Mg₂ZnS₃ (space group Cc, #9), carriers: electrons by a thermal average over PBEsol's bands (fitted to HSE06's) => electron conductivity effective mass (HSE06) 0.260 m₀